Calculated properties

compound & symmetry & case & method & remark & result \\
\hline
trigonal TiSi$_2$C$_3$ & P3m1, no. 156 & under biaxial strain of -0.5% in the (10$\bar{1}$0) plane & PET-OMAD-S+D3(BJ) (machine-learned potential) & - & energy relative to the unstrained cell 0.682 meV/atom; mean in-plane stress, positive in tension -2.134 GPa \\
rhombohedral K$_2$FCl & R$\bar{3}$m, no. 166 & - & DFT-PBEsol & - & mean electron effective mass 0.49 electron masses \\
Lu4PdPt3P4 & Fmm2 & - & DFT-HSE06 & - & volume 18 Å³ per atom \\
half-Heusler CuMgBi & F-43m & at 3 GPa & CHGNet 0.3.0 (machine-learned potential) & without LO-TO splitting & highest zone-center phonon frequency 150 cm⁻¹ \\
tetragonal Ba$_4$GeS$_5$ & I4, no. 79 & - & DFT-r2SCAN & - & lowest optical phonon at the zone centre (negative if imaginary) -84.22 cm⁻¹; mean electronic relative permittivity 5.121; long-wavelength refractive index (mean over directions) 2.263; birefringence (extraordinary less ordinary index) -0.145 \\
tetragonal BVO$_4$ & I$\bar{4}$, no. 82 & - & DFT-r2SCAN & - & lowest optical phonon at the zone centre (negative if imaginary) 116.3 cm⁻¹ \\
orthorhombic copper aluminum dioxide (CuAlO$_2$) & Pna2$_1$, no. 33 & - & DFT-PBEsol & - & mean electron effective mass 0.64 electron masses \\
rhombohedral Ga$_2$AlB$_2$N$_5$ & R3m, no. 160 & - & TASK & - & mean electron effective mass 0.41 electron masses \\
hexagonal Hf$_2$CuC & P6$_3$/mmc, no. 194 & - & MS-B86bl & - & density of states within about 0.2 eV of the Fermi level 0.680 states/eV per atom \\
AlSCl & P3m1 & +1.5% uniaxial strain along [1-100] & HSE06+BSE & - & binding energy of the lowest direct exciton 0.429 eV; energy of the lowest bright exciton 4.561 eV; refractive index at 589 nm with excitons 2.080 \\
rhombohedral CdNiC$_2$O$_6$ & R$\bar{3}$, no. 148 & - & DFT-HSE06 & - & lowest optical phonon at the zone centre (negative if imaginary) 137.5 cm⁻¹ \\
triclinic SiGeO$_4$ & P1, no. 1 & P = 4 GPa & DFT-r2SCAN & without LO-TO splitting & highest zone-center phonon frequency 1120 cm⁻¹ \\
tetragonal Hg$_2$Zn$_2$SeTe$_3$ & P$\bar{4}$m2, no. 115 & - & Stillinger-Weber (force field) & - & elastic constant C44 23.80 GPa; Poisson's ratio (Hill average) 0.341; longitudinal speed of sound in a polycrystal 3.251 km/s; transverse speed of sound in a polycrystal 1.598 km/s; elastic Debye temperature 173.2 K \\
rhombohedral cesium hexafluoroaurate(V) (CsAuF$_6$) & R$\bar{3}$m, no. 166 & - & PBEsol+D3(BJ) & - & volume 18 Å³ per atom \\
Be2Si2Bi3Sb & C2 & - & optPBE-vdW & - & formation energy 0.2 eV per atom \\
orthorhombic RaAlInTe$_4$ & I222, no. 23 & +1.2% uniaxial deformation along [100] & DFT-PBEsol & - & energy relative to the unstrained cell 0.732 meV/atom; uniaxial stress, positive in tension 0.539 GPa \\
rhombohedral Zr$_2$CO & R$\bar{3}$m, no. 166 & P = 2 GPa & r2SCAN+rVV10 & - & density of states within about 0.2 eV of the Fermi level 0.279 states/eV per atom; mean Fermi velocity 6.802 10⁵ m/s; Drude plasma energy (mean over directions) 5.991 eV; Drude plasma energy (in the basal plane) 6.855 eV; Drude plasma energy (along c) 3.702 eV; resistivity times mean free path, ρλ (mean over directions) 11.93 10⁻¹⁶ Ω m² \\
orthorhombic CsNa$_2$Bi & Pmmn, no. 59 & -0.5% uniaxial deformation along [010] & DFT-PBEsol & - & volume 40 Å³ per atom \\
monoclinic GaAlAs$_2$ & P2/m, no. 10 & - & DFT (LDA) & - & volume 23 Å³ per atom \\
Fe2CrCSn & P4/mmm & -1.5% uniaxial strain along [001] & DFT-HSE06 & doubtful & volume 14 Å³ per atom \\
monoclinic Mg$_3$Zn$_3$S$_2$Se$_4$ & Cm, no. 8 & -1% uniaxial deformation along [010] & DFT-PBEsol & - & volume 23 Å³ per atom \\
Zn2Cu & P4/nmm & - & DFT-HSE06 & - & calculated band gap 0.0 eV \\
tetragonal B$_2$NP & I$\bar{4}$2d, no. 122 & (001)-plane biaxial strain: -3.6%, cell clamped out of plane & DFT (LDA) & - & calculated band gap 2.0 eV \\
monoclinic BaSrH$_3$Br & C2/m, no. 12 & - & PET-OMat-S (machine-learned potential) & - & transverse speed of sound in a polycrystal 2.078 km/s; elastic Debye temperature 251.8 K \\